Computed values

r2SCAN+rVV10 predicts that CuAu-ordered Ga2PAs has an atomic volume of 21.3 Å3/atom.

DFT-PBEsol gives Mg2ZnCdHg2Te6 in Pmn21 (2 + 2 superlattice) an atomic volume of 33.0 Å3/atom.